Compound, Case, Functional, Remark, Result
"La2O3(0001) (hexagonal, hydroxylated, 10.0 OH/nm²)", "Mo atom (bonded to 6 F, and to O of the surface) of intact adsorbed MoF6, adsorbed at an areal density of 0.83/nm²", r2SCAN on r2SCAN+rVV10 geometries, "one of several forms of this termination; the surface is metastable, as it has a lower form; a bond of the surface opens; a little less sure, as it converged slowly", "Bader charge on core-ionised Mo, counting the hole's positive charge 2.71 e; Bader electron gain ΔN of the adsorbate in response to core ionization (overestimates the transferred charge) 0.81"
added molybdenum atom in amorphous SiO2 of normal density made by bond switching, "q = +1 e, averaged over the simulation cells", r²SCAN, the glass is a bond-switching model, Bader charge of Mo at the migration saddle point 0.89 e; net spin moment at the transition state of migration 5 μB; Mo nearest-neighbor distance at the top of the migration barrier 2.28 Å; saddle-point strain energy of the amorphous network during migration 0.48 eV